A vanadium-for-Si substitution neighboring a C-site vacancy in 4H-SiC (4H polytype, charge -2, spin 1/2, on the hexagonal site of C and the quasi-cubic site of Si, about Cs symmetry, nucleus: Si with 4 C at 1.84 to 1.92 Å, 3.26 Å from the atom with the most spin, mean of 2 alike) was studied in DD-PBE0 on HSE06 geometries (remark: the isotropic part lacks core polarization), where its A_iso(²⁹Si) equals -20.5 MHz and its anisotropic ²⁹Si hyperfine constant b (A∥ = a + 2b) equals -0.81 MHz.
Within DD-PBE0 on HSE06 geometries, substitutional Au neighboring an interstitial vanadium atom in Si (charge -1, spin 3/2, about C3v symmetry, nucleus: Si with 4 Si at 2.34 to 2.36 Å, 5.97 Å from the atom with the most spin, mean of 3 alike) (remark: sensitive to the k-mesh; the isotropic part lacks core polarization) is found to have an A_iso(²⁹Si) of -5.53 MHz and an anisotropic ²⁹Si hyperfine constant b (A∥ = a + 2b) of -0.43 MHz.